Computed values

At the transition-state theory on rev-vdW-DF2//r2SCAN+rVV10 level, HfCl4 adsorbed on a full inhibitor layer of aniline (bound by aniline → C6H6N* + H*; 1.4 per nm²), less one molecule per cell, on dried amorphous SiO2, with strained, exposed Si and 1.4 free OH per nm² (1.45 nm² cell, gas at 10 Pa) (remark: not checked against measurements; one patch of a glass that a learned potential made; the slab has a lower form; with estimated vibrations) shows a log10 of the equilibrium site occupancy (fraction of sites) by the intact molecule at 250 °C, neglecting reactions of -2.4. At the HSE06 level, Ir on Si's site in diamond cubic Si (Fd-3m) shows a 0–0 transition energy for electron capture starting from charge state +1 of 0.59 eV. At the rev-vdW-DF2 level, the (10-11) face of ruthenium with one molybdenum atom incorporated substitutionally in its first atomic layer (remark: this method missed its lab check on pure metals) shows a substitution energy of Mo for Ru relative to bulk Mo and bulk Ru of -0.18 eV and a segregation energy ΔE_seg referenced to a like site 4.4 Å beneath the surface (negative values favour this site) of 0.10 eV. According to rev-vdW-DF2//r2SCAN+rVV10, the reaction Hf(MeCp)2Me(OMe) → C14H19HfO* + H* (by C-H scission; Hf(MeCp)2Me(OMe) = methoxo(methyl)bis(methylcyclopentadienyl)hafnium) at a full inhibitor layer of 3-hexyne (bound by hexyne → C6H9* + ½ H2; 3.4 per nm²) on W (110), bare (in-plane cell area 1.48 nm²) (remark: not checked against measurements; a product has no bond to the surface, and might desorb) has a ΔEr for forming the adsorbed products from the non-interacting reactants of 0.52 eV. At the r2SCAN+rVV10 level, one HF molecule in porous low-k organosilicate glass (SiCOH) with two methyl groups per three Si atoms (simulated as Si27C18O45H54) (at the limiting aperture of a single model cell, centered 2.18 Å from the closest atom of the undeformed glass, with a nearest contact of 2.25 Å from diffusant H to network H) (remark: not checked against measurements; the glass is a bond-switching model; a lower path may be missing) shows a permeation energy barrier ΔE_perm (top of the easiest pathway through the glass, with the free gas as zero) of -0.24 eV, a bottleneck energy of the easiest diffusion path through the glass, relative to the most stable site of 0.29 eV and a ΔE_ZPE for the barrier to permeation of 0.03 eV. According to r2SCAN+rVV10, the etch step *OH + *OH → *O + H2O(g) (H2O forming from OH and a neighbouring OH; once the site has reacted with 2 HBr) on bare MgO(100) (1.41 nm² cell) (remark: the saddle covers only a later part of the step) has a μ⊥(TS) − μ⊥(initial surface) per cell, positive toward the vacuum of 0.40 e Å. At the r2SCAN+rVV10 level, the polar Pca2₁ phase of Hf0.5Zr0.5O2 with 6.25 cat.% La and compensating vacancies on 1.56% of O sites ((001) film, equibiaxial strain -1%, one SQS realization, cell contents Hf15Zr15La2O63) shows an effective CN of La of 6.5, an average bond distance of La to its bonded neighbors of 2.387 angstrom, an effective CN of Hf of 6.7, an average bond distance of Hf to its bonded neighbors of 2.126 angstrom, an effective CN of Zr of 6.6 and an average bond distance of Zr to its bonded neighbors of 2.134 angstrom. At the RPBE ΔSCF on r2SCAN+rVV10 geometries level, a surface Mo atom (bonded to 2 O and 10 Mo, and to N of the adsorbate; 1.1 Å below the adsorbate-free surface's top heavy atom) beside the adsorbed product of the step N2H4 → NHNH2* + H* (N2H4 dissociates at a bond to H) on Mo(110), with half a layer of O in threefold hollows (2×1) (coverage 0.89 per nm²) (remark: the product may have lower forms) shows a binding energy of the Mo 3d5/2 photoemission line (zero at the Fermi level, calibrated using one measured line) of 228.29 eV and a binding energy offset of the molybdenum 3d5/2 photoemission peak from the substrate's own peak of 0.40 eV. According to r2SCAN on r2SCAN+rVV10 geometries, the adsorbed product of the step N-MoF5* + NH3 → N-MoF4(NH2)* + HF (earlier: MoF6 binds at N-H and loses F as HF) on β-Si3N4(0001) with 6.0 NH2 and 6.0 NH per nm² (coverage 0.67 per nm²) (remark: the product may have lower forms) has an E_vac(with adsorbate) − E_vac(without adsorbate) of 1.48 eV. According to r2SCAN+rVV10//rev-vdW-DF2, the reaction Al(N(CH3)2)2(CH3)* → Al(N(CH3)2)2* + CH3* on Al-terminated Al3Ta(110) (remark: the same calculation in rev-vdW-DF2 missed its lab check) has an intrinsic activation energy of the surface step, from the adsorbed reactant of 1.18 eV and an apparent activation barrier, referenced to the gas-phase reactant of -1.92 eV. According to LDA, perovskite-phase BaTiO3 with 1 yttrium and 1 tantalum co-substituted for titanium in every 8 formula units (most favorable arrangement found, cell and ions relaxed, space group Cm (No. 8), referred to pseudo-cubic axes a ≤ b ≤ c) (remark: the same calculation in PBEsol on the r2SCAN+rVV10 structure missed its lab check) has an ε∞,aa of 5.62, an ε∞ along b of 5.62 and an optical dielectric constant along the c axis of 5.31. At the r2SCAN+rVV10//rev-vdW-DF2 level, the Ta(NH2)Br2*-to-Ta(HBr)(NH)Br* step on an ε-TaN(10-11) slab terminated by N atoms (remark: the same calculation in rev-vdW-DF2 missed its lab check; only an estimate, as no saddle converged; the top lies below the separated reactants or products) shows an intrinsic activation energy of the surface step, from the adsorbed reactant of 1.55 eV. At the PBEsol level, perovskite SrSnO3 ((001) film at -3% biaxial strain, space group I4/mcm) (remark: not checked against measurements; its symmetry isn't settled) shows a deformation energy vs. the unstressed lattice of 101.7 meV per formula unit and a mean in-plane stress (positive for tension) of -5.9 GPa. According to PBEsol ΔSCF on HSE06 geometries, an Al atom (bonded to 4 O at 1.81 to 1.95 Å and 1 N at 1.95 Å; 1.0 Å into the amorphous Al2O3 from the interface at the N face (000-1) of Al0.25Ga0.75N) in a stack of Al2O3/Al0.25Ga0.75N(0001) interface (remark: atoms' shifts narrowly missed their lab check; one small model of the interface; the glass has partly ordered; the frozen core made Al's shifts 12% off in test molecules; includes this model's interface dipole) has a ΔEB(Al 2p) referenced to the average line position inside the Al0.25Ga0.75N of 1.20 eV, an initial-state Al 2p CLS (vs. Al0.25Ga0.75N interior average) of 0.74 eV and a core-hole screening contribution to the Al 2p shift with respect to the average line in the interior of the Al0.25Ga0.75N of 0.46 eV. At the r2SCAN+rVV10 with HSE06 band edges level, H at the Se position (HSe) in GeAsSe (Pnna) (growth conditions chosen to minimise the dopant's formation energy, chemical potentials of -0.71 eV (H) and -0.5 eV (Se) referenced to the elements) (remark: not checked against measurements) shows a formation energy (charge +1, Fermi level at VBM) of 1.27 eV, a formation energy (charge 0, Fermi level at VBM) of 2.24 eV, a formation energy (charge -1, Fermi level at VBM) of 3.50 eV and a formation energy with the Fermi level at midgap of 2.24 eV. According to HSE06, interstitial oxygen in amorphous Ga2O3 (site that forms a peroxide in charge state 0, with O–Ga bond lengths of 1.86 and 2.16 Å for one O and 1.90 and 2.16 Å for the other, EF at the CBM, referenced to ½O2) (remark: a learned potential made the glass; not checked against measurements, and a related check on crystals missed; a single hole may be bound too weakly; one site in one model) has a formation energy at charge -1 of 0.21 eV.